Task: estimate the HSE06 ΔSCF on r2SCAN geometries result for a vacancy of O next to interstitial H in monoclinic HfO2 [P21/c] (charge -1, on the O site with 4 Hf at 2.14 to 2.25 Å, atom: O with 4 Hf at 2.09 to 2.28 Å, 2.2 Å from the defect) (remark: such values missed their lab check).
Answer: oxygen 1s core-electron binding energy minus its value at the same site in the defect-free lattice -0.55 eV and O 1s core-level binding energy shift relative to the average over O sites in the perfect crystal -0.29 eV

Task: estimate the HSE06 ΔSCF result for an O atom (bonded to 1 Ga at 1.91 Å, 1 Hf at 2.09 Å and 2 In at 2.16 to 2.33 Å; 2.2 Å from the defect's centre; 1.1 Å into the amorphous In3GaZn2O8 from the interface) at an O vacancy (charge +2; 1.6 Å into the amorphous In3GaZn2O8 from the interface) in a stack of a-HfO2-coated a-In3GaZn2O8 (remark: atoms' shifts narrowly missed their lab check; one small model of the interface; includes a wider rearrangement of the stack).
Answer: oxygen 1s binding energy minus its average over the interior of the amorphous In3GaZn2O8 lacking the defect 1.05 eV

Task: estimate the LAK ΔSCF on r2SCAN geometries result for an O atom (neighbours Zn at 2.05 Å (which has 4 O), Ga at 2.08 Å (4 O), In at 2.16 Å (6 O), In at 2.19 Å (6 O); 3.81 Å from the defect) at interstitial H (charge -1; as H on metal; nearest metals Ga at 1.8 Å, In at 2.1 Å, Zn at 2.6 Å, Zn at 2.7 Å and In at 3.0 Å) in amorphous 2:1:1 indium-gallium-zinc oxide (remark: not checked against measurements; a learned potential made the glass; usually not the lowest form at this charge; without the cell's charged background, about 0.2 eV higher per unit of positive charge).
Answer: EB(O 1s) − ⟨EB(O 1s, defect-free film)⟩ -0.27 eV

Task: estimate the PBEsol ΔSCF on r2SCAN+rVV10 geometries result for an O atom (bonded to C and Ti, and to Al of the surface; one of 2 alike) of intact adsorbed Ti(OMe)4 on bare RuAl (110) substrate (adsorbate coverage of 1.00 per nm²) (remark: not checked against measurements).
Answer: core-level O 1s binding-energy shift (relative to O bonded to C and Ti in gaseous Ti(OMe)4, after adding the adsorbate-free surface's work function) -0.84 eV

Task: estimate the r2SCAN ΔSCF result for an O atom (bonded to 3 Al at 1.72 to 1.82 Å; 2.4 Å from the defect's centre; 3.5 Å into the amorphous Al2O3 from the electrode's outer plane) at an O vacancy (3.9 Å into the amorphous Al2O3 from the electrode's outer plane) in a stack of amorphous Al2O3 between Mo(110) electrodes with 6.2 more O per nm² (remark: atoms' shifts narrowly missed their lab check; one small model of the interface; the stack has a lower, rebuilt form; includes a wider rearrangement of the stack; the shift's zero is unsure by a few tenths of an eV).
Answer: O 1s XPS peak shift toward higher binding energy relative to the mean line of defect-free a-Al2O3 at 3–5.5 Å from the metal 0.75 eV

Task: estimate the HSE06 ΔSCF on r2SCAN geometries result for an O atom (of a hydroxyl; neighbours Ga at 1.88 Å (which has 4 O), Zn at 1.99 Å (3 O); H at 0.983 Å; 0.98 Å from the defect) at an O vacancy holding two H (charge +2; as one H on metal and a hydroxyl; the missing O was bonded to 2 In and 2 Zn; nearest metals Zn at 1.8 Å, In at 2.1 Å, In at 2.4 Å, Zn at 3.0 Å and Ga at 3.4 Å) in amorphous 1:1:2 indium-gallium-zinc oxide (remark: a learned potential made the glass; without the cell's charged background, about 0.2 eV higher per unit of positive charge).
Answer: EB(O 1s) − ⟨EB(O 1s, defect-free film)⟩ 1.48 eV

Q: What does HSE06 ΔSCF on r2SCAN geometries give for an O atom (neighbours Ga at 1.87 Å (which has 5 O), Zn at 1.96 Å (4 O), In at 2.10 Å (5 O)) in InGaZnO4 (amorphous, low density, 5.24 g/cm³) (sample 4, generated by quenching, no defect introduced) (remark: not checked against measurements; a learned potential made the glass)?
A: The EB(O 1s) − ⟨EB(O 1s, defect-free film)⟩ is -0.49 eV.

Q: What does r2SCAN ΔSCF on HSE06 geometries give for an O atom (bonded to 1 Si at 1.62 Å and 3 La at 2.52 to 2.87 Å; 0.3 Å into the amorphous La2O3 from the interface) in a stack of a-La2O3-coated a-SiO2 (remark: atoms' shifts narrowly missed their lab check; one small model of the interface)?
A: The O 1s CLS vs. mean BE inside a-La2O3 is 2.13 eV.

Q: What does PBEsol ΔSCF on r2SCAN geometries give for Al on Zn's site next to Mg on Zn's site in wurtzite ZnO [P63mc] (charge +1, atom: O with 1 Al at 1.79 Å, 1 Mg at 2.01 Å and 2 Zn at 2.05 Å, 1.8 Å from the defect) (remark: such values missed their lab check)?
A: The O 1s core-electron binding energy shift (ΔCEBE) relative to the pristine lattice is 0.94 eV.

Q: What does PBEsol ΔSCF on r2SCAN+rVV10 geometries give for an O atom (bonded to Ru, and to 3 W of the surface; one of 3 alike) of intact adsorbed RuO4 on bare W(110) slab (adsorbate coverage of 0.88 per nm²) (remark: not checked against measurements; partly dissociated, with a bond stretched by over 18%; at best metastable, as a reacted form is lower)?
A: The O 1s core-level shift (CLS) from O bound to Ru in gas-phase RuO4 after conversion to the vacuum scale by adding the adsorbate-free surface's work function is -3.08 eV.

Q: What does LAK ΔSCF on r2SCAN geometries give for an O atom (neighbours Zn at 1.90 Å (which has 4 O), Ga at 1.97 Å (5 O), Zn at 2.02 Å (4 O), Zn at 2.24 Å (4 O)) in amorphous Ga-Zn oxide (Ga:Zn = 1:2) (defect-free, quenched sample 2) (remark: not checked against measurements; a learned potential made the glass)?
A: The EB(O 1s) − ⟨EB(O 1s, defect-free film)⟩ is 0.22 eV.

Task: estimate the HSE06 ΔSCF result for an O atom (bonded to 1 Zn at 1.95 Å and 2 Hf at 2.05 to 2.16 Å; 4.1 Å from the defect's centre; at the interface) at an O vacancy with added 2 H (charge +4; 1.2 Å into the amorphous InGaZn4O7 from the interface) in a stack of amorphous HfO2 on amorphous InGaZn4O7 (remark: atoms' shifts narrowly missed their lab check; one small model of the interface; includes a wider rearrangement of the stack; the passivant doesn't stay bonded at the defect).
Answer: O 1s BE shift vs. the same atom without the defect 0.59 eV

Task: estimate the r2SCAN ΔSCF on HSE06 geometries result for an O atom (bonded to 4 Al at 1.82 to 2.03 Å; 2.8 Å into the amorphous Al2O3 from the interface) in a stack of Al2O3 on In0.5Ga0.5As(110) (remark: atoms' shifts narrowly missed their lab check; one small model of the interface; the alloy is an ordered stand-in).
Answer: O 1s CLS vs. mean BE inside a-Al2O3 0.00 eV

Task: estimate the HSE06 ΔSCF result for an O atom (bonded to 3 Al at 1.79 to 1.81 Å; 2.8 Å from the defect's centre; 1.5 Å into the amorphous Al2O3 from the interface) at an O vacancy with added N (charge -1; 0.1 Å into the amorphous InGaZnO4 from the interface) in a stack of amorphous Al2O3 on amorphous InGaZnO4 (remark: atoms' shifts narrowly missed their lab check; one small model of the interface; includes a wider rearrangement of the stack; the band offset between the layers probably has the wrong sign).
Answer: oxygen 1s binding energy minus its average over the interior of the amorphous InGaZnO4 lacking the defect 0.79 eV

Q: What does PBEsol ΔSCF on r2SCAN+rVV10 geometries give for an O atom (bonded to C, and to Ru of the surface) of intact adsorbed HCOOH on O-precovered Ru(0001) (0.25 ML, hcp sites, 2×2) (adsorbate coverage of 0.99 per nm²) (remark: not checked against measurements)?
A: The O 1s core-level shift (CLS) from O bound to C in gas-phase HCOOH after conversion to the vacuum scale by adding the adsorbate-free surface's work function is -1.43 eV.

Q: What does HSE06 ΔSCF on r2SCAN geometries give for an O atom (of a hydroxyl; neighbours Zn at 2.13 Å (which has 5 O), In at 2.20 Å (6 O), In at 2.28 Å (5 O); H at 1.003 Å; 1.0 Å from the defect) at interstitial H (charge +1; as a hydroxyl; nearest metals Zn at 2.4 Å, In at 2.6 Å, Ga at 2.6 Å, In at 2.7 Å and In at 2.8 Å) in amorphous 10:1:1 indium-gallium-zinc oxide (remark: a learned potential made the glass; without the cell's charged background, about 0.2 eV higher per unit of positive charge)?
A: The EB(O 1s) − ⟨EB(O 1s, defect-free film)⟩ is 1.60 eV.